Calculated properties

compound, space group, system, measured, method, remark, result
cubic perovskite CsCdF3, Pm-3m, "neutral Cd vacancy, 40-atom cell", -, DFT (r2SCAN), -, total spin moment per cell 2 μ_B; maximum atom-resolved spin moment 0.132 μ_B
MoSSe, -, sheet, -, DFT (PBEsol), -, electron effective mass m* 0.55 mₑ
InGaPSb, #160, -, -, DFT (PBEsol), -, DOS near EF (about ±0.4 eV) 0.158 states/eV per atom
Mn3Sn, #194, "(0001) face, 6.5 Å slab", -, DFT (PBE), -, WF 4.37 eV
Ti2Te2P, -, "substitutional boron impurity at the phosphorus site in a sheet, dopant: B, 14.3%", -, DFT (r2SCAN), -, "thickness excluding van der Waals radii 6.308 Å; doped-site bond distance d_avg, averaged over the 6 nearest neighbours 2.347 Å; relative change in area per atom -1.386 %"
SnGeSb4Te4Se4, -, sheet, -, hybrid DFT (HSE06), -, computed bandgap 0.51 eV
InGaO3, #148, "(0001) face, 4.7 Å slab", "bulk InGaO3 (β-Ga2O3 type, C2/m): band gap = 3.3 eV (approximate)", DFT (LDA), -, computed bandgap 1.34 eV
Sc3AlN4, C2/m, "(010) surface, 6.2 Å film", -, DFT (PBEsol), "doubtful: the cells may differ in a second way, such as a distortion that only some of them made, so their differences needn't come from the stated change", electron affinity 2.57 eV